Calculated properties

thermal ALD of Mo on Mo(321) from Mo(CO)6, then O3, then H2, doses: 10 Pa for 2 s then 100 Pa for 10 s then 100 Pa for 10 s, with 5 s purges
functional: a mean-field microkinetic model on RPBE//rev-vdW-DF2 (worse than guessing on published processes)
remark: this model missed its lab check; every site acts as a step edge in the model; the model has no sink for the precursor's carbon, so any that stays limits growth; saturation is unsure, as dense layers rebuild the surface; unlimited, CVD-like growth from an endless supply of gas, with solid Mo2C favoured; the outcome rests on a by-product's vapour pressure, which is very unsure
net Mo gain per ALD cycle at a substrate temperature of 300 °C: 22000 atoms/nm²

thermal ALD of MoSi2 on Si-terminated hexagonal MoSi2(10-11) from MoH2Cp2, then SiH4, then H2, doses: 10 Pa for 2 s then 100 Pa for 10 s then 100 Pa for 10 s, with 5 s purges
functional: a mean-field microkinetic model on rev-vdW-DF2 (worse than guessing on published processes)
remark: this model missed its lab check; growth from the precursor alone may be false; the model has no sink for the precursor's carbon, so any that stays limits growth; no growth of MoSi2; that may be false, as this functional puts deposition too far uphill
net Mo gain per ALD cycle at a substrate temperature of 100 °C: 0.00 atoms/nm²
net Si gain per ALD cycle at a substrate temperature of 100 °C: 0.00 atoms/nm²

thermal ALD of Mo5Si3 on Si-terminated Mo5Si3(110) from MoF6, then SiH2Cl2, doses: 10 Pa for 2 s then 100 Pa for 10 s, with 5 s purges
functional: a mean-field microkinetic model on r2SCAN+rVV10//rev-vdW-DF2 (worse than guessing on published processes)
remark: this model missed its lab check; some by-products' volatility is assumed; saturation is unsure, as dense layers rebuild the surface; self-limited growth, off the film's composition; the amount may depend on the film's assumed reach
net Mo gain per ALD cycle at a substrate temperature of 400 °C: 0.50 atoms/nm²
net Si gain per ALD cycle at a substrate temperature of 400 °C: 1.0 atoms/nm²